Computed values

diamond cubic Si, defect pair of an In substitutional and the Si self-interstitial, charge 0, spin 1/2, about Cs symmetry, nucleus: Si with 4 Si at 2.35 to 2.40 Å, 2.73 Å from the atom with the most spin by PBEsol on HSE06 geometries (remark: probably depends on the cell's size) => net spin on the atom (in its Voronoi cell) 0.026 electrons